At the ωB97M-V with measured sublimation enthalpies level, the reaction Ni(CH2CHCH2)Cp(g) + 16 H2O(g) → Ni(s) + 8 CO2(g) + 21 H2(g) (remark: this method missed its lab check) shows a reaction enthalpy ΔH at T = 298 K of 4.85 eV.
At the ωB97M(2) with measured sublimation enthalpies level, the reaction 1/2 [CoCl2]2(g) + 1/2 Si2H6(g) → Co(s) + SiCl2(g) + 3/2 H2(g) (remark: the same calculation in ωB97M-V missed its lab check) shows a reaction enthalpy ΔH at T = 298 K of -0.29 eV.